Ca5 O6 Sr1 (space group #12) by HSE06 → formation enthalpy -2.94 eV atom⁻¹
GaAl3Sb4 (space group P-43m) by HSEsol → formation enthalpy -0.25 eV atom⁻¹
Al4C2SeS (space group I-4) by r2SCAN → formation enthalpy -0.64 eV atom⁻¹
Ba1 Ga6 Ir1 (space group #123) by r2SCAN → formation enthalpy -0.48 eV atom⁻¹
Pd5 Te1 (space group #12) by r2SCAN+rVV10 → formation enthalpy -0.20 eV atom⁻¹
Hg3 S2 Se1 (space group #43) by r2SCAN+rVV10 → formation enthalpy -0.21 eV atom⁻¹
Cu3 Sb4 Y3 (space group #220) by PBEsol → formation enthalpy -0.79 eV atom⁻¹
As1 Pd5 Sn1 (space group #123) by r2SCAN → formation enthalpy -0.48 eV atom⁻¹
AgCdInS3 (space group Cm) by HSE06 → formation enthalpy -0.62 eV atom⁻¹
SrNi2Si (space group P63/mmc) by r2SCAN+rVV10 → formation enthalpy -0.49 eV atom⁻¹
SrCaMgAs2 (space group Cmc21) by r2SCAN+rVV10 → formation enthalpy -1.30 eV atom⁻¹
Ge2 O6 Zr1 (space group #162) by r2SCAN → formation enthalpy -2.44 eV atom⁻¹